First-principles data

We ran DFT (PBEsol) on an Ag7Cu2(0001) slab in R-3, No. 148 (13.6 Å thick) (remark: doubtful) and found that its electron work function is 4.64 eV.

We ran DFT (r2SCAN) on a Mg2Zr2Ti(110) slab in I4/mmm, No. 139 (6.4 Å thick) and found that its electron work function is 3.61 eV.

We ran rVV10 on a 2D sheet of Ni2TeSe3 in R-3m, No. 166 (1L) and found that its electron work function is 4.92 eV.

We ran hybrid DFT (HSE06) on a MnPtGe(11-20) slab in P-6m2, No. 187 (4.2 Å thick) and found that its electron work function is 4.39 eV.

We ran DFT (PBEsol) on a (010)-oriented slab of Cu2GeTe3 (roughly 13 angstroms thick) and found that its electron work function is 4.60 eV.

We ran hybrid DFT (HSE06) on a Mn2Ga2Ge(10-10) slab in P-3m1, No. 164 (10.6 Å thick) (remark: doubtful) and found that its electron work function is 4.35 eV.

When a (110) film of Hf3RuZn2 (about 9 Å thick, with Os for the outermost Ru) is calculated with DFT (PBEsol), the electron work function is 4.32 eV.

When a NpB12(001) slab in Fm-3m, No. 225 (7.4 Å thick) is calculated with PBEsol+SOC (remark: doubtful), the electron work function is 5.15 eV.

We ran DFT (r2SCAN) on a zircon-type TmCrO4(110) slab (5.0 Å thick) (remark: doubtful) and found that its electron work function is 5.49 eV.

When the (0001) surface of Mg4IrCu2 in R-3m (21.1 Å film) is calculated with TASK, the electron work function is 2.88 eV.

We ran DFT (PBEsol) on a NaSmSe2(11-20) slab in R-3m, No. 166 (6.3 Å thick) and found that its electron work function is 4.28 eV.

When a TiNb3C2P2(11-20) slab in P3m1, No. 156 (4.9 Å thick) is calculated with DFT (r2SCAN), the electron work function is 4.21 eV.

When a TaSnSe2(11-20) slab in P63/mmc, No. 194 (8.5 Å thick) is calculated with hybrid DFT (HSE06), the electron work function is 4.30 eV.

When a (100)-oriented slab of NiAl2 (thickness ≈ 13 Å, indexed as {111} in the underlying cubic cell, In substituted for the outermost Al) is calculated with DFT (r2SCAN) (remark: doubtful: the cells may differ in a second way, such as a distortion that only some of them made, so their differences needn't come from the stated change), the electron work function is 4.09 eV.

We ran hybrid DFT (HSE06) on a (100) film of CaRuSn (about 9 Å thick (on the ordered crystal's own axes)) and found that its electron work function is 3.54 eV.

When a TaRu6Ga5(010) slab in Cmmm, No. 65 (12.8 Å thick) is calculated with DFT (r2SCAN), the electron work function is 4.69 eV.